DFT results

r²SCAN+rVV10 gives La3CSb (#221) a reflectance dip wavelength of 620 nm and a R_min at the reflectivity dip of 23 %.
DFT-r2SCAN predicts that YbRhAl (Pnma) has a reflectance dip wavelength of 440 nm and a R_min at the reflectivity dip of 53 %.
DFT-r2SCAN predicts that CuPtRhTi (#216) has a reflectance dip wavelength of 630 nm and a R_min at the reflectivity dip of 46 %.
DFT-r2SCAN gives TlAg6O8(NO3) (Fmm2) a reflectance dip wavelength of 460 nm and a R_min at the reflectivity dip of 27 %.
r²SCAN+rVV10 gives BiPd2La2 (#127) a reflectance dip wavelength of 490 nm and a R_min at the reflectivity dip of 42 %.
DFT-r2SCAN gives Al3Ga4ZnLa2 (#115) a reflectance dip wavelength of 500 nm and a R_min at the reflectivity dip of 59 %.
DFT-r2SCAN predicts that Ga2CuPdSr (#119) has a reflectance dip wavelength of 680 nm and a R_min at the reflectivity dip of 66 %.
DFT-r2SCAN predicts that IrCoCrV (#47) has a reflectance dip wavelength of 440 nm and a R_min at the reflectivity dip of 61 %.
DFT-r2SCAN predicts that SnAgCa (#187) has a reflectance dip wavelength of 630 nm and a R_min at the reflectivity dip of 47 %.
DFT-r2SCAN predicts that IrSrO3 (#15) has a reflectance dip wavelength of 590 nm and a R_min at the reflectivity dip of 10 %.
DFT-r2SCAN gives Cu6Zr2Mg (#191) a reflectance dip wavelength of 520 nm and a R_min at the reflectivity dip of 50 %.
DFT-r2SCAN predicts that MgAu2ZnAl (P3m1) has a reflectance dip wavelength of 750 nm and a R_min at the reflectivity dip of 45 %.
DFT-r2SCAN gives RhSc6Se2 (#189) a reflectance dip wavelength of 450 nm and a R_min at the reflectivity dip of 35 %.
DFT-r2SCAN gives Sn2Au2Sr (#129) a reflectance dip wavelength of 460 nm and a R_min at the reflectivity dip of 47 %.
DFT-r2SCAN gives SrPd2As2 (P4/nmm) a reflectance dip wavelength of 410 nm and a R_min at the reflectivity dip of 20 %.
DFT-r2SCAN predicts that Ca6SbO8 (#225) has a reflectance dip wavelength of 390 nm and a R_min at the reflectivity dip of 7 %.
DFT-r2SCAN gives Al2CrMoB2 (#38) a reflectance dip wavelength of 460 nm and a R_min at the reflectivity dip of 46 %.
DFT-r2SCAN predicts that ScMgAg2 (P4/mmm) has a reflectance dip wavelength of 460 nm and a R_min at the reflectivity dip of 48 %.
DFT-r2SCAN gives In2Pt4HfSc (#187) a reflectance dip wavelength of 530 nm and a R_min at the reflectivity dip of 37 %.
DFT-r2SCAN gives Ni3MgSr2Ge4 (#115) a reflectance dip wavelength of 410 nm and a R_min at the reflectivity dip of 29 %.
DFT-r2SCAN predicts that AlPt6Y (#123) has a reflectance dip wavelength of 720 nm and a R_min at the reflectivity dip of 53 %.
DFT-r2SCAN predicts that ZrRhAu2 (I-4m2) has a reflectance dip wavelength of 420 nm and a R_min at the reflectivity dip of 49 %.
DFT-r2SCAN gives Sr3Ir2Ga3 (Cmcm) a reflectance dip wavelength of 650 nm and a R_min at the reflectivity dip of 47 %.
DFT-r2SCAN gives Rh2Mg3Si (#227) a reflectance dip wavelength of 520 nm and a R_min at the reflectivity dip of 50 %.
DFT-r2SCAN predicts that Ca6O5F (#12) has a reflectance dip wavelength of 560 nm and a R_min at the reflectivity dip of 0.0 %.
DFT-r2SCAN predicts that Al4Ni2Ca (#62) has a reflectance dip wavelength of 480 nm and a R_min at the reflectivity dip of 45 %.
DFT-r2SCAN gives Zn2GaSiAs4 (I-42m) a reflectance dip wavelength of 670 nm and a R_min at the reflectivity dip of 17 %.
DFT-r2SCAN predicts that Cu4Y2GeSi3 (#115) has a reflectance dip wavelength of 650 nm and a R_min at the reflectivity dip of 47 %.
DFT-r2SCAN gives Ga5RhCa (#123) a reflectance dip wavelength of 480 nm and a R_min at the reflectivity dip of 59 %.
DFT-r2SCAN gives InMo2Ti3 (#123) a reflectance dip wavelength of 410 nm and a R_min at the reflectivity dip of 50 %.
DFT-r2SCAN gives FeScPH (#129) a reflectance dip wavelength of 400 nm and a R_min at the reflectivity dip of 32 %.
DFT-r2SCAN predicts that CuFe3 (#65) has a reflectance dip wavelength of 390 nm and a R_min at the reflectivity dip of 47 %.